Computed values

InAlSe<sub>3</sub> [Cmc2<sub>1</sub>] was studied in r²SCAN+rVV10, where its vibrational free energy (50 K) equals 30 meV/atom, its vibrational free energy (100 K) equals 25 meV/atom, its vibrational free energy (200 K) equals 4 meV/atom, its vibrational free energy (298 K) equals -28 meV/atom, its vibrational free energy (600 K) equals -170 meV/atom and its vibrational free energy (1000 K) equals -417 meV/atom.

CaAl<sub>2</sub>Ge<sub>2</sub>O<sub>8</sub> [P-3] was studied in r2SCAN, where its vibrational free energy (50 K) equals 81 meV/atom, its vibrational free energy (100 K) equals 79 meV/atom, its vibrational free energy (200 K) equals 72 meV/atom, its vibrational free energy (298 K) equals 57 meV/atom, its vibrational free energy (600 K) equals -21 meV/atom and its vibrational free energy (1000 K) equals -176 meV/atom.

Within r²SCAN+rVV10, K2SmP2S7 [#5] is found to have a vibrational free energy (50 K) of 43 meV/atom, a vibrational free energy (100 K) of 39 meV/atom, a vibrational free energy (200 K) of 21 meV/atom, a vibrational free energy (298 K) of -7 meV/atom, a vibrational free energy (600 K) of -131 meV/atom and a vibrational free energy (1000 K) of -354 meV/atom.

CaCrO(PO<sub>4</sub>) [C2/c] was studied in r²SCAN+U, where its vibrational free energy (50 K) equals 86 meV/atom, its vibrational free energy (100 K) equals 85 meV/atom, its vibrational free energy (200 K) equals 78 meV/atom, its vibrational free energy (298 K) equals 65 meV/atom, its vibrational free energy (600 K) equals -8 meV/atom and its vibrational free energy (1000 K) equals -157 meV/atom.

Within r2SCAN, CaWO4 [I41/a] is found to have a vibrational free energy (50 K) of 69 meV/atom, a vibrational free energy (100 K) of 68 meV/atom, a vibrational free energy (200 K) of 57 meV/atom, a vibrational free energy (298 K) of 39 meV/atom, a vibrational free energy (600 K) of -52 meV/atom and a vibrational free energy (1000 K) of -226 meV/atom.

Ba4SrS5 [Immm] was studied in r²SCAN+rVV10, where its vibrational free energy (50 K) equals 25 meV/atom, its vibrational free energy (100 K) equals 20 meV/atom, its vibrational free energy (200 K) equals -3 meV/atom, its vibrational free energy (298 K) equals -37 meV/atom, its vibrational free energy (600 K) equals -186 meV/atom and its vibrational free energy (1000 K) equals -443 meV/atom.

Within r2SCAN, orthorhombic perovskite RbNbO<sub>3</sub> is found to have a vibrational free energy (50 K) of 60 meV/atom, a vibrational free energy (100 K) of 58 meV/atom, a vibrational free energy (200 K) of 48 meV/atom, a vibrational free energy (298 K) of 30 meV/atom, a vibrational free energy (600 K) of -64 meV/atom and a vibrational free energy (1000 K) of -245 meV/atom.

Within r2SCAN, CsCl-type CsAu [Pm-3m] is found to have a vibrational free energy (50 K) of 3 meV/atom, a vibrational free energy (100 K) of -13 meV/atom, a vibrational free energy (200 K) of -63 meV/atom, a vibrational free energy (298 K) of -124 meV/atom, a vibrational free energy (600 K) of -359 meV/atom and a vibrational free energy (1000 K) of -731 meV/atom.

TlSbTe<sub>2</sub> [R-3m] was studied in r²SCAN+rVV10, where its vibrational free energy (50 K) equals 11 meV/atom, its vibrational free energy (100 K) equals 0.0 meV/atom, its vibrational free energy (200 K) equals -37 meV/atom, its vibrational free energy (298 K) equals -86 meV/atom, its vibrational free energy (600 K) equals -283 meV/atom and its vibrational free energy (1000 K) equals -604 meV/atom.

Within r2SCAN, half-Heusler FeZrTe is found to have a vibrational free energy (50 K) of 35 meV/atom, a vibrational free energy (100 K) of 32 meV/atom, a vibrational free energy (200 K) of 17 meV/atom, a vibrational free energy (298 K) of -9 meV/atom, a vibrational free energy (600 K) of -132 meV/atom and a vibrational free energy (1000 K) of -353 meV/atom.

Ra2PbO4 [I4/mmm] was studied in r2SCAN, where its vibrational free energy (50 K) equals 39 meV/atom, its vibrational free energy (100 K) equals 35 meV/atom, its vibrational free energy (200 K) equals 15 meV/atom, its vibrational free energy (298 K) equals -14 meV/atom, its vibrational free energy (600 K) equals -144 meV/atom and its vibrational free energy (1000 K) equals -374 meV/atom.

Ba<sub>7</sub>Ti<sub>2</sub>Ta<sub>4</sub>O<sub>21</sub> [R-3m] was studied in r2SCAN, where its vibrational free energy (50 K) equals 58 meV/atom, its vibrational free energy (100 K) equals 56 meV/atom, its vibrational free energy (200 K) equals 44 meV/atom, its vibrational free energy (298 K) equals 24 meV/atom, its vibrational free energy (600 K) equals -75 meV/atom and its vibrational free energy (1000 K) equals -262 meV/atom.

BaAs<sub>2</sub>O<sub>6</sub> [C2/c] was studied in r2SCAN, where its vibrational free energy (50 K) equals 74 meV/atom, its vibrational free energy (100 K) equals 72 meV/atom, its vibrational free energy (200 K) equals 62 meV/atom, its vibrational free energy (298 K) equals 45 meV/atom, its vibrational free energy (600 K) equals -41 meV/atom and its vibrational free energy (1000 K) equals -208 meV/atom.

YBiSe<sub>3</sub> [P2<sub>1</sub>/m] was studied in r²SCAN+rVV10, where its vibrational free energy (50 K) equals 21 meV/atom, its vibrational free energy (100 K) equals 14 meV/atom, its vibrational free energy (200 K) equals -12 meV/atom, its vibrational free energy (298 K) equals -51 meV/atom, its vibrational free energy (600 K) equals -212 meV/atom and its vibrational free energy (1000 K) equals -487 meV/atom.

Within r²SCAN+U, Ba<sub>3</sub>MnTi<sub>2</sub>O<sub>9</sub> [P6<sub>3</sub>mc] is found to have a vibrational free energy (50 K) of 60 meV/atom, a vibrational free energy (100 K) of 59 meV/atom, a vibrational free energy (200 K) of 49 meV/atom, a vibrational free energy (298 K) of 31 meV/atom, a vibrational free energy (600 K) of -61 meV/atom and a vibrational free energy (1000 K) of -239 meV/atom.

CaSb2Te4 [R-3m] was studied in r²SCAN+rVV10, where its vibrational free energy (50 K) equals 17 meV/atom, its vibrational free energy (100 K) equals 10 meV/atom, its vibrational free energy (200 K) equals -20 meV/atom, its vibrational free energy (298 K) equals -62 meV/atom, its vibrational free energy (600 K) equals -235 meV/atom and its vibrational free energy (1000 K) equals -524 meV/atom.

Within r²SCAN+U, orthorhombic perovskite CaVO<sub>3</sub> is found to have a vibrational free energy (50 K) of 65 meV/atom, a vibrational free energy (100 K) of 64 meV/atom, a vibrational free energy (200 K) of 56 meV/atom, a vibrational free energy (298 K) of 41 meV/atom, a vibrational free energy (600 K) of -43 meV/atom and a vibrational free energy (1000 K) of -209 meV/atom.

Within r2SCAN, Ti<sub>3</sub>C<sub>2</sub>N [Immm] is found to have a vibrational free energy (50 K) of 81 meV/atom, a vibrational free energy (100 K) of 80 meV/atom, a vibrational free energy (200 K) of 76 meV/atom, a vibrational free energy (298 K) of 66 meV/atom, a vibrational free energy (600 K) of 1 meV/atom and a vibrational free energy (1000 K) of -139 meV/atom.

Within r2SCAN, La3Cu4P4O2 [I4/mmm] is found to have a vibrational free energy (50 K) of 37 meV/atom, a vibrational free energy (100 K) of 33 meV/atom, a vibrational free energy (200 K) of 16 meV/atom, a vibrational free energy (298 K) of -12 meV/atom, a vibrational free energy (600 K) of -138 meV/atom and a vibrational free energy (1000 K) of -364 meV/atom.

Sc<sub>4</sub>GeSe<sub>3</sub> [I4/mmm] was studied in r2SCAN, where its vibrational free energy (50 K) equals 32 meV/atom, its vibrational free energy (100 K) equals 29 meV/atom, its vibrational free energy (200 K) equals 12 meV/atom, its vibrational free energy (298 K) equals -16 meV/atom, its vibrational free energy (600 K) equals -145 meV/atom and its vibrational free energy (1000 K) equals -376 meV/atom.

AgVP<sub>2</sub>S<sub>6</sub> [P2/c] was studied in r²SCAN+rVV10, where its vibrational free energy (50 K) equals 47 meV/atom, its vibrational free energy (100 K) equals 43 meV/atom, its vibrational free energy (200 K) equals 27 meV/atom, its vibrational free energy (298 K) equals 2 meV/atom, its vibrational free energy (600 K) equals -115 meV/atom and its vibrational free energy (1000 K) equals -328 meV/atom.

Within r2SCAN, SrGa2Si2O8 [P21/c] is found to have a vibrational free energy (50 K) of 84 meV/atom, a vibrational free energy (100 K) of 82 meV/atom, a vibrational free energy (200 K) of 73 meV/atom, a vibrational free energy (298 K) of 58 meV/atom, a vibrational free energy (600 K) of -21 meV/atom and a vibrational free energy (1000 K) of -179 meV/atom.

Within r²SCAN+U, angelellite (Fe4O3(AsO4)2) [P-1] is found to have a vibrational free energy (50 K) of 73 meV/atom, a vibrational free energy (100 K) of 72 meV/atom, a vibrational free energy (200 K) of 64 meV/atom, a vibrational free energy (298 K) of 50 meV/atom, a vibrational free energy (600 K) of -30 meV/atom and a vibrational free energy (1000 K) of -190 meV/atom.

Within r²SCAN+rVV10, cubic antiperovskite K<sub>3</sub>OI is found to have a vibrational free energy (50 K) of 23 meV/atom, a vibrational free energy (100 K) of 16 meV/atom, a vibrational free energy (200 K) of -10 meV/atom, a vibrational free energy (298 K) of -48 meV/atom, a vibrational free energy (600 K) of -208 meV/atom and a vibrational free energy (1000 K) of -479 meV/atom.